Calculations on vanadium (V, which isn't a vacancy) on In's site in zinc-blende InP in F-43m with DD-RSH-CAM (remark: less sure for a partly filled d or f shell; a charge may not be stable; this method missed its lab check) yield an E(0/−) - E_VBM of 1.44 eV and an E_CBM - E(0/−) of 0.01 eV.
Calculations on free-standing monolayer h-BN hosting Sb at one B site beside one missing N atom with hybrid DFT (HSE06) (remark: such values missed their lab check) yield an E(+/0) - E_VBM of 1.61 eV, an absolute (+1/0) transition level (vacuum level = 0) of -4.96 eV, an E(0/−) - E_VBM of 3.68 eV and an absolute (0/-1) transition level (vacuum level = 0) of -2.89 eV.
With DD-RSH-CAM, we obtain for Ir on Zn's site in ZnInGaO4 in R3m (remark: spin-orbit coupling matters here, and is left out; less sure for a partly filled d or f shell; the host's gap may be too wide) an E(3+/2+) - E_VBM of 2.22 eV, an E_CBM - E(3+/2+) of 2.24 eV, an E(2+/+) - E_VBM of 2.80 eV, an E_CBM - E(2+/+) of 1.66 eV, an E(+/0) - E_VBM of 4.24 eV and an E_CBM - E(+/0) of 0.22 eV.
Calculations on Li adatom on a freestanding 2H-WS₂ monolayer with r²SCAN+rVV10 (remark: a shallow level, mostly set by the cell's size; depends on the cell's size; such values missed their lab check) yield an E(+/0) - E_VBM of 1.55 eV, an E_CBM - E(+/0) of 0.42 eV and an absolute (+1/0) transition level (vacuum level = 0) of -4.40 eV.
With HSE06 + a hydrogenic model with r²SCAN's band mass, we obtain for Cd-site As (AsCd) in wurtzite CdSe in No. 186 (remark: spin-orbit coupling matters here, and is left out) an E(+/0) - E_VBM of 1.57 eV and an E_CBM - E(+/0) of 0.02 eV.
With dielectric-dependent range-separated hybrid r²SCAN, we obtain for S on Se's site in free-standing monolayer GaSe (remark: the defect holds the carrier little better than the perfect sheet does; such values missed their lab check) an E(+/0) - E_VBM of 0.17 eV, an E_CBM - E(+/0) of 3.57 eV, an absolute (+1/0) transition level (vacuum level = 0) of -6.63 eV, an E(0/2−) - E_VBM of 3.87 eV, an E_CBM - E(0/2−) of -0.13 eV and an absolute (0/-2) transition level (vacuum level = 0) of -2.93 eV.
With G0W0 from r²SCAN + r²SCAN relaxation energies, we obtain for Rh on In's site in bixbyite In2O3 in Ia-3 (on the 8a site with 6 O neighbours at a mean 2.18 Å) (remark: less sure for a partly filled d or f shell; the host's gap may be too narrow; a doubtful quasiparticle; not converged with the cell's size; not checked against measurements) an E(+/0) - E_VBM of 1.74 eV.
Calculations on Ru at an interstitial site (Ruᵢ) in baddeleyite-type HfO₂ (net spin 0 μB at charge 0 and 1 μB at charge -1, in a metastable form at charge -1) with DFT (r2SCAN) (remark: one charge is never the lowest (negative U); this method missed its lab check) yield an E(0/−) - E_VBM of 4.56 eV and an E_CBM - E(0/−) of 0.02 eV.
Calculations on interstitial W in beta-Ga2O3 in C2/m with r²SCAN with HSE06 band edges (remark: a lower state may be missing; spin-orbit coupling matters here, and is left out; less sure for a partly filled d or f shell; an unsure finite-size correction; the host's gap may be too narrow) yield an E(6+/5+) - E_VBM of 1.48 eV, an E_CBM - E(6+/5+) of 2.71 eV, an E(5+/4+) - E_VBM of 2.15 eV, an E_CBM - E(5+/4+) of 2.05 eV, an E(4+/3+) - E_VBM of 2.70 eV and an E_CBM - E(4+/3+) of 1.49 eV.
Calculations on Y-site Ta (TaY) in rhombohedral YOF with G0W0 from r²SCAN + r²SCAN relaxation energies (remark: spin-orbit coupling matters here, and is left out; less sure for a partly filled d or f shell; the host's gap may be too narrow; not converged with the cell's size; not checked against measurements) yield an E(2+/+) - E_VBM of 5.00 eV.
With r²SCAN with HSE06 band edges, we obtain for Ir on Si's site in 4H-SiC in P63mc (on the 2b site with 4 C neighbours at a mean 1.89 Å) (remark: spin-orbit coupling matters here, and is left out; less sure for a partly filled d or f shell; the host's gap may be too narrow) an E(+/0) - E_VBM of 1.92 eV, an E_CBM - E(+/0) of 1.22 eV, an E(0/−) - E_VBM of 2.45 eV and an E_CBM - E(0/−) of 0.69 eV.
With r²SCAN with HSE06 band edges + a polaron self-interaction correction, we obtain for Na at an interstitial site (Naᵢ) in ordered Hf₀.₅Zr₀.₅O₂ in No. 4 (an ordered alloy) (remark: the carriers may be the host's own; a lower state may be missing; the host's gap may be too narrow; the carriers probably lie mostly on the host's atoms) an E(+/0) - E_VBM of 4.89 eV and an E_CBM - E(+/0) of 0.82 eV.